Simulation summary

Crystal	Space group	Case	Theory	Result
Pb2Sn3HgTe6	#12	under uniaxial strain of -1.6% in the [010] direction	DFT (r2SCAN)	distance from Hg to its farthest first-shell neighbor 3.304 Å; average lateral strain 0.562 %
Cd2HgS2Te	Cm	at 1 GPa	hybrid DFT (HSE06)	distance from Hg to its farthest first-shell neighbor 2.791 Å; (V − V0)/V0 -1.846 %
Cd5HgS3Te3	Cm	+0.8% biaxial strain in the (001) plane	hybrid DFT (HSE06)	distance from Hg to its farthest first-shell neighbor 2.786 Å; strain perpendicular to the (001) plane -0.906 %
C16H10HgN4O2	P-1	at 1 GPa	r2SCAN+D3(BJ)	distance from Hg to its farthest first-shell neighbor 2.048 Å; (V − V0)/V0 -5.437 %
ordered Cd0.75Hg0.25S	#38	under biaxial strain of +1.5% in the (010) plane	hybrid DFT (HSE06)	distance from Hg to its farthest first-shell neighbor 2.634 Å; strain perpendicular to the (010) plane -1.797 %
Sn4Hg2S3Te3	#6	external pressure of 1 GPa	hybrid DFT (HSE06)	distance from Hg to its farthest first-shell neighbor 2.508 Å; (V − V0)/V0 -2.439 %
MgZn3Hg2Te6	#5	under biaxial strain of -1.6% in the (001) plane	hybrid DFT (HSE06)	distance from Hg to its farthest first-shell neighbor 2.821 Å; strain perpendicular to the (001) plane 1.910 %
Cd2FeHgTe4	#25	under uniaxial strain of +2.25% in the [010] direction	hybrid DFT (HSE06)	distance from Hg to its farthest first-shell neighbor 2.854 Å; average lateral strain -0.740 %
wurtzite-stannite Ag2HgSnSe4	-	under uniaxial strain of -2% in the [001] direction	DFT (r2SCAN)	distance from Hg to its farthest first-shell neighbor 2.713 Å; average lateral strain 0.715 %
HgCN2	P21/c	at 8 GPa	r2SCAN+rVV10	distance from Hg to its farthest first-shell neighbor 2.097 Å; (V − V0)/V0 -15.25 %
HgSb2SeSCl2	#8	under biaxial strain of +2% in the (100) plane	hybrid DFT (HSE06)	distance from Hg to its farthest first-shell neighbor 4.001 Å
mercurous azide	#14	external pressure of 1.5 GPa	HSE06+D3	distance from Hg to its farthest first-shell neighbor 2.173 Å; (V − V0)/V0 -6.751 %
Cu2HgGeSeTe3	Cm	-1.2% biaxial strain in the (001) plane	DFT (r2SCAN)	distance from Hg to its farthest first-shell neighbor 2.831 Å; strain perpendicular to the (001) plane 1.528 %
Cd2Hg2ZnSe3S2	#8	under biaxial strain of -1% in the (100) plane	hybrid DFT (HSE06)	distance from Hg to its farthest first-shell neighbor 2.660 Å; strain perpendicular to the (100) plane 1.009 %
C2H6Hg	#14	-	r2SCAN+D3(BJ)	distance from Hg to its farthest first-shell neighbor 2.104 Å
ordered Hg0.75Zn0.25Se	#38	under biaxial strain of +1.5% in the (100) plane	DFT (r2SCAN)	distance from Hg to its farthest first-shell neighbor 2.708 Å; strain perpendicular to the (100) plane -1.445 %
ordered HgTe0.5S0.5	#1	under uniaxial strain of +2.4% in the [100] direction	DFT (PBEsol)	distance from Hg to its farthest first-shell neighbor 3.166 Å; average lateral strain -0.567 %
NaHgSe	#12	under uniaxial strain of +1% in the [001] direction	DFT (PBEsol)	distance from Hg to its farthest first-shell neighbor 2.612 Å; average lateral strain -0.257 %